{"formula": "wurtzite Al0.67Sc0.33N(0001) film sandwiched between Ti-terminated TiN(111) electrodes under short-circuit conditions", "case": "8 cation planes thick, ordered alloy with zigzag chains of the rarer cation, rock-salt TiN strained to fit the film, abrupt single-domain model, with 1/3 H added for each outermost cation at its top interface, polarized toward the top interface, at the interface that the polarization points away from", "xc": "r2SCAN+rVV10", "remark": "not checked against measurements; the electrode is strained by up to 5.6%", "areal density of Sc(film)–Ti(electrode) contacts [per nm²]": 14.5, "d_min(Sc_film–Ti_electrode) [Å]": 2.69, "mean separation of film Sc and electrode Ti atoms in contact across the interface [Å]": 3.18}